Simulation summary

Calculations on TlAgUS3 (space group Cmcm) with r2SCAN+rVV10 yield an avg. Bader charge (Tl) of 0.65 e, an avg. Bader charge (Ag) of 0.30 e, an avg. Bader charge (U) of 2.09 e and an avg. Bader charge (S) of -1.01 e. Calculations on MoCrGa (space group I4mm, no. 107) with DFT-r2SCAN yield a Fermi-level density of states of 0.30 per eV per atom.